SnGeSi2O8 [Pmmm], +0.5% uniaxial strain along [010] by PBEsol => cell length a 2.868 Å, b-axis lattice constant 6.230 Å, c 6.302 Å, theoretical density 5.537 g/cc, mean nearest-neighbour (NN) spacing 1.834 Å, minimum first-shell coordination distance d_min of Ge 1.907 Å
RbFeInF6 [Imma] by PBE+U => cell length a 7.481 Å, b-axis lattice constant 7.940 Å, c 11.08 Å
Ni2B [I4/mcm] by PBEsol => cell length a 4.920 Å, c 4.208 Å, theoretical density 8.358 g/cc, mean nearest-neighbour (NN) spacing 2.108 Å [lab value: a = 4.99, c = 4.244 Å (CuAl2 type), density = 7.9 g/cm³ (CuAl2 type)]
SiGeO4 [F-43m] by r2SCAN (remark: doubtful: two programs disagree under PBEsol) => cell length a 7.663 Å